Computed values

- NiPdO2 (space group #166): HSE06 volume 10.5 Å³ per atom
- Al2RhLi (space group #225): PBEsol density of states within about 0.2 eV of the Fermi level 0.367 states/eV per atom, mean Fermi velocity 8.206 10⁵ m/s, Drude plasma energy (mean over directions) 7.181 eV, resistivity times mean free path, ρλ (mean over directions) 8.322 10⁻¹⁶ Ω m²
- ordered MgSn0.5Si0.5N2 (space group #121), P = 15 GPa: PBEsol lowest optical phonon at the zone centre (negative if imaginary) 195.2 cm⁻¹, mean lattice thermal conductivity at 300 K 54.00 W/(m K), lattice thermal conductivity across the c axis at 300 K 58.90 W/(m K), lattice thermal conductivity along the c axis at 300 K 44.20 W/(m K), mean lattice thermal conductivity at 300 K with a single isotope of each element 60.59 W/(m K)
- CaMg3O4 (space group #47): r2SCAN formation energy -2.98 eV per atom
- chromium disilicide (space group #139): PBEsol lowest optical phonon at the zone centre (negative if imaginary) 314.9 cm⁻¹
- D03 triiron silicide: HSE06 (remark: doubtful) lowest optical phonon at the zone centre (negative if imaginary) 227.0 cm⁻¹
- La2PtS (space group R-3m): r2SCAN calculated band gap 0.00 eV
- thortveitite-type indium pyrosilicate: PET-OMAD-S (machine-learned potential) bulk modulus 158 GPa
- CdBeO2 (space group #122), -2% uniaxial strain parallel to [100]: PBEsol volume 10.4 Å³ per atom
- Al6P5As (space group #115): GFN1-xTB (tight binding) bulk modulus 69 GPa
- CuRhTe4 (space group #10), P = 4 GPa: LDA density of states within about 0.2 eV of the Fermi level 0.436 states/eV per atom
- potassium fluoroselenite (space group #11), +1.6% uniaxial strain parallel to [100]: HSE06 lowest optical phonon at the zone centre (negative if imaginary) 44.07 cm⁻¹
- ZnPtZr (space group #189), with the lattice vectors of ZrPtAl: PBEsol (remark: without LO-TO splitting) highest zone-center phonon frequency 204 cm⁻¹
- ZrS2Br2 (space group #12): HSE06+D3 mean distance from Zr to its 8 nearest neighbours 2.674 Å
- Ga12Ru3Fe (space group #38), ε_biax = +3.6% in the (001) plane: GW (G₀W₀@r2SCAN) calculated band gap 0.39 eV
- ZnBeGe2P2As2 (space group #1): DD-r2SCANH calculated band gap 1.60 eV
- Zn2PtGe (space group #194): BEEF-vdW formation energy -0.22 eV per atom
- ordered Hg0.25Zn0.75S0.5Se0.5 (space group #6), +3% uniaxial strain parallel to [100]: r2SCAN volume 23.0 Å³ per atom
- SnInLa2 (space group #123): SCAN+rVV10 formation energy -0.78 eV per atom
- MoV2TiO6 (space group #146): PBEsol+SOC net magnetic moment 0.20 μB per atom
- Au6Bi3Te2Se (space group Cm): PBEsol elastic Debye temperature 151.0 K
- CaClI (space group #12), +3% uniaxial strain parallel to [001]: GW (G₀W₀@HSE06) (remark: doubtful: the step to a band edge, which was taken from another method's bands, may not hold here) calculated smallest direct gap 6.502 eV
- GaNbHf2 (space group #123): HSE06 (remark: without LO-TO splitting) highest zone-center phonon frequency 191 cm⁻¹
- AgTi2 (space group #139): SCAN volume 16.9 Å³ per atom
- L12 Rh3V, +2.4% uniaxial strain parallel to [001]: SCAN density of states within about 0.2 eV of the Fermi level 0.537 states/eV per atom, mean Fermi velocity 5.109 10⁵ m/s, energy relative to the unstrained cell 5.628 meV/atom, uniaxial stress, positive in tension 8.695 GPa
- Cu4Li2Pt (space group #139): HSE06 calculated band gap 0.00 eV
- ordered Ge0.5Sn0.5TaC (space group #119): LDA density of states within about 0.2 eV of the Fermi level 0.785 states/eV per atom
- InAlZnZr (space group #47): r2SCAN density of states within about 0.4 eV of the Fermi level 0.251 states/eV per atom, highest zone-centre vibration of the computed cell 314.6 cm⁻¹, energy of mixing from ZrZnAl2 and ZrZnIn2 in the P4/mmm structure 26.02 meV/atom
- AlPt2V (space group #225), with the lattice vectors of VNi2Al: LDA net magnetic moment 0.00 μB per atom
- InZnPdTi (space group #216): HSE06 calculated band gap 0.00 eV
- BiCdSrF (space group #129), +1% uniaxial strain parallel to [110]: DSH calculated band gap 1.05 eV
- Al4Ga2AsSb5 (space group #156): PBEsol (remark: without LO-TO splitting) highest zone-center phonon frequency 350 cm⁻¹